Formula  System  Method  Remark  Result
HBr adsorbed on the clean C54 TiSi$_2$(001) surface  coverage 0.64 per nm², reacted: split into Br (on Ti) and H (on Si and Ti), 1 Br-H bond opened  optB88-vdW  not checked against measurements; the thin slab distorts; the surface is metastable, as it has a lower form; other products may be lower  reactive adsorption energy from the gas (negative if exothermic) -2.40 eV
gaseous Co(triaz)2  triaz: 1,3-diisopropyltriazenido  PBE0-D3(BJ)  a ground state's spin is unsure  Co-N distance (centre to ligand) 2.014 Å; intrinsic atomic orbital charge on the central Co 1.12 e; Bader charge on the central Co 1.23 e